At the PBEsol ΔSCF on HSE06 geometries level, a Si atom (bonded to 3 O at 1.71 Å and 1 Hf at 3.13 Å; 1.3 Å from the defect's centre; 1.6 Å into the amorphous SiO2 from the Si/SiO2 interface at the channel's upper face) at an O vacancy (charge 0; 2.2 Å into the amorphous SiO2 from the SiO2/HfO2 interface nearest the channel's upper face) in a stack of HfO₂ on Si(110) with an interfacial SiO₂ layer (remark: atoms' shifts narrowly missed their lab check; one small model of the interface; the frozen core made Si's shifts 12% too large in test molecules) shows a Si 2p BE shift vs. the same atom without the defect of -1.10 eV, an initial-state contribution to the Si 2p core-level shift relative to the same atom without the defect of -0.57 eV and a screening part of the defect-induced Si 2p core-level shift (same atom, with vs. without the defect) of -0.53 eV. At the PBEsol ΔSCF on HSE06 geometries level, a Si atom (bonded to 1 F at 1.64 Å and 4 O at 1.68 to 1.74 Å; bonded to the added F; 2.4 Å into the amorphous SiO2 from the interface at the Si face (0001) of 4H-SiC) at a regular C-C bond with added F (charge -1; 0.2 Å into the 4H-SiC from the interface at the Si face (0001) of 4H-SiC) in a stack of 4H-SiC/SiO₂ heterostructure formed on the polar faces (model no. 4) (remark: atoms' shifts narrowly missed their lab check; one small model of the interface; the passivant doesn't stay bonded at the defect; the frozen core made Si's shifts 12% too large in test molecules) shows a Si 2p BE shift vs. the same atom without the defect of -1.00 eV, an initial-state contribution to the Si 2p core-level shift relative to the same atom without the defect of -0.96 eV and a screening part of the defect-induced Si 2p core-level shift (same atom, with vs. without the defect) of -0.04 eV. According to PBEsol ΔSCF on HSE06 geometries, a Si atom (bonded to 3 O at 1.68 to 1.71 Å and 1 Hf at 2.86 Å; 1.3 Å from the defect's centre; 0.6 Å into the amorphous SiO2 from the interface) at an O vacancy (charge -1; spin moment 1 μB; 0.6 Å into the amorphous SiO2 from the interface) in a stack of HfO₂ (monoclinic, (001) orientation) on SiO₂ (amorphous) (remark: atoms' shifts narrowly missed their lab check; one small model of the interface; the mean of any spin-split line; the frozen core made Si's shifts 12% too large in test molecules) has a silicon 2p binding energy minus its average over the interior of the amorphous SiO₂ lacking the defect of -2.47 eV. At the r2SCAN ΔSCF on HSE06 geometries level, a Si atom (bonded to 1 H at 1.49 Å, 1 O at 1.68 Å, 1 Si at 2.34 Å and 1 Ge at 2.42 Å; bonded to the added H; 0.3 Å into the Si0.75Ge0.25 from the Si0.75Ge0.25/SiO2 interface at the channel's upper face) at an O vacancy with added H and OH (charge 0; 0.2 Å into the amorphous SiO2 from the Si0.75Ge0.25/SiO2 interface at the channel's upper face) in a stack of HfO2/SiO2 on Si0.75Ge0.25(001) strained to Si (remark: atoms' shifts narrowly missed their lab check; one small model of the interface; the alloy is an ordered stand-in; the frozen core made Si's shifts 12% too large in test molecules) shows a Si 2p BE shift vs. the same atom without the defect of -0.74 eV. At the r2SCAN ΔSCF on HSE06 geometries level, a Si atom (bonded to 1 H at 1.49 Å and 3 Si at 2.32 to 2.33 Å; bonded to the added H; 2.0 Å into the Si from the interface) at a Si vacancy with added H (charge -1; 3.0 Å into the Si from the interface) in a stack of SiO₂/Si(001) (model 3) (remark: atoms' shifts narrowly missed their lab check; one small model of the interface; atoms move off their sites; the frozen core made Si's shifts 12% too large in test molecules) shows a Si 2p core-level shift relative to the mean binding energy inside defect-free Si of -0.49 eV. At the HSE06 ΔSCF level, a Si atom (bonded to 3 N at 1.73 to 1.77 Å and 1 Si at 2.38 Å; 1.4 Å from the defect's centre; 5.7 Å into the amorphous Si3N4 from the interface at the N face (000-1) of GaN) at an N vacancy (charge +1; 5.3 Å into the amorphous Si3N4 from the interface at the N face (000-1) of GaN) in a stack of Si₃N₄/GaN system (polar GaN orientations) (remark: atoms' shifts narrowly missed their lab check; one small model of the interface; includes a wider rearrangement of the stack; atoms move off their sites; a bond of the stack has broken; the frozen core made Si's shifts 12% too large in test molecules) shows a silicon 2p binding energy minus its average over the interior of the amorphous Si₃N₄ lacking the defect of -0.61 eV. At the HSE06 ΔSCF on r2SCAN geometries level, the (Si_Al–Ga_Al) defect complex in sapphire (Al₂O₃) (charge +1, atom: Si with 6 O at 1.75 to 1.88 Å, part of the defect) (remark: such values missed their lab check; the frozen core may make Si's shifts 10 to 20% too large) shows a Si 2p core-level binding energy shift relative to substitutional Si on the Al site in charge state +1 of -0.06 eV. According to r2SCAN ΔSCF on HSE06 geometries, a Si atom (bonded to 3 O at 1.62 to 1.63 Å and 1 Si at 2.55 Å; 1.3 Å from the defect's centre; 5.3 Å into the amorphous SiO2 from the other interface) at an O vacancy (charge 0; 5.5 Å into the amorphous SiO2 from the interface) in a stack of SiO2 on Si0.75Ge0.25(110) strained to Si (remark: atoms' shifts narrowly missed their lab check; one small model of the interface; the frozen core made Si's shifts 12% too large in test molecules) has a Si 2p BE shift vs. the same atom without the defect of -0.61 eV. According to PBEsol ΔSCF on r2SCAN geometries, the (Cl_C–B_C) defect complex in 4H-SiC (4H polytype, charge +2, on the C site with 4 Si at 1.88 to 1.90 Å and the C site with 4 Si at 1.89 Å, atom: Si with 2 C at 1.83 Å, 1 B at 1.85 Å and 1 Cl at 2.33 Å, 1.8 Å from the defect) (remark: such values missed their lab check; the frozen core may make Si's shifts 10 to 20% too large) has a Si 2p binding energy shift with respect to the corresponding site in the pristine bulk of 0.69 eV and a Si 2p XPS chemical shift vs. the mean of all silicon sites in the defect-free crystal of 0.67 eV. At the r2SCAN ΔSCF on HSE06 geometries level, a Si atom (bonded to 4 N at 1.66 to 1.82 Å; 2.3 Å from the defect's centre; 4.6 Å into the amorphous Si3N4 from the interface) at interstitial H (charge +1; 3.3 Å into the amorphous Si3N4 from the interface) in a stack of Si₃N₄ film on the Si(111) substrate (remark: atoms' shifts narrowly missed their lab check; one small model of the interface; the frozen core made Si's shifts 12% too large in test molecules; includes this model's interface dipole) shows a Si 2p core-level shift relative to the mean binding energy inside defect-free Si of 3.35 eV. At the PBEsol ΔSCF on HSE06 geometries level, a Si atom (bonded to 3 O at 1.62 to 1.67 Å and 1 Si at 2.51 Å; 1.4 Å from the defect's centre; 2.4 Å into the amorphous SiO2 from the Si/SiO2 interface at the channel's upper face) at an O vacancy (charge 0; 2.2 Å into the amorphous SiO2 from the Si/SiO2 interface at the channel's upper face) in a stack of ZrO₂ on Si(001) with an interfacial SiO₂ layer (remark: atoms' shifts narrowly missed their lab check; one small model of the interface; the frozen core made Si's shifts 12% too large in test molecules) shows a Si 2p BE shift vs. the same atom without the defect of -0.64 eV, an initial-state contribution to the Si 2p core-level shift relative to the same atom without the defect of -0.09 eV and a screening part of the defect-induced Si 2p core-level shift (same atom, with vs. without the defect) of -0.55 eV. At the PBEsol ΔSCF on r2SCAN geometries level, the (Hᵢ–Si_B) defect complex in hexagonal BN (at the measured lattice, charge 0, atom: Si with 1 H at 1.44 Å and 3 N at 1.68 Å, part of the defect) (remark: such values missed their lab check; the frozen core may make Si's shifts 10 to 20% too large) shows a Si 2p core-level binding energy shift relative to substitutional Si on the B site in charge state +1 of -2.12 eV. According to r2SCAN ΔSCF on HSE06 geometries, a Si atom (bonded to 4 O at 1.57 to 1.73 Å; 2.2 Å from the defect's centre; 1.5 Å into the amorphous SiO2 from the interface) at an O vacancy (charge +2; 3.1 Å into the amorphous SiO2 from the interface) in a stack of a-ZrO₂ on a-SiO₂ (remark: atoms' shifts narrowly missed their lab check; one small model of the interface; the frozen core made Si's shifts 12% too large in test molecules; not converged with the cell's size) has a silicon 2p binding energy minus its average over the interior of the amorphous SiO₂ lacking the defect of 0.56 eV. According to PBEsol ΔSCF on HSE06 geometries, a Si atom (bonded to 1 F at 1.58 Å, 2 O at 1.64 to 1.65 Å and 1 N at 1.75 Å; bonded to the added F; 2.4 Å into the amorphous Si4O5N2 from the interface) at an O vacancy with added F (charge 0; spin moment 1 μB; 2.1 Å into the amorphous Si4O5N2 from the interface) in a stack of Si4O5N2 on Si(001) (remark: atoms' shifts narrowly missed their lab check; one small model of the interface; the mean of any spin-split line; the frozen core made Si's shifts 12% too large in test molecules) has a Si 2p BE shift vs. the same atom without the defect of 0.32 eV. According to r2SCAN ΔSCF, the (Te_Si–Au_Si) defect complex in diamond cubic Si (Fd3̄m, cubic) (charge -1, atom: Si with 3 Si at 2.32 to 2.33 Å and 1 Au at 2.34 Å, 2.3 Å from the defect) (remark: such values missed their lab check; one k-point can split like atoms by about 0.3 eV; the frozen core may make Si's shifts 10 to 20% too large) has a Si 2p core-level shift relative to the perfect crystal of -1.05 eV, an initial-state term of ΔE_B(Si 2p) (defective minus perfect crystal) of -1.01 eV and a screening contribution to the Si 2p binding-energy shift with respect to the pristine crystal of -0.04 eV. According to PBEsol ΔSCF on r2SCAN geometries, Si on Ga's site next to Zn on Ga's site in zinc-blende GaAs (F-43m) (charge 0, atom: Si with 4 As at 2.37 to 2.40 Å, part of the defect) (remark: such values missed their lab check; one k-point can split like atoms by about 0.3 eV; the frozen core may make Si's shifts 10 to 20% too large; less sure, as charge may have moved towards the hole) has a Si 2p core-level binding energy shift relative to substitutional Si on the Ga site in charge state +1 of -0.26 eV. According to r2SCAN ΔSCF on HSE06 geometries, a Si atom (bonded to 1 P at 2.29 Å and 3 Si at 2.36 to 2.44 Å; bonded to the added P; 1.7 Å into the Si from the interface) at a Si dangling bond (backed by three Si) with P in place of the Si (charge 0; 0.7 Å into the Si from the interface) in a stack of Al₂O₃ film on the Si(001) substrate (remark: atoms' shifts narrowly missed their lab check; one small model of the interface; the frozen core made Si's shifts 12% too large in test molecules) has a Si 2p core-level shift relative to the mean binding energy inside defect-free Si of 0.48 eV.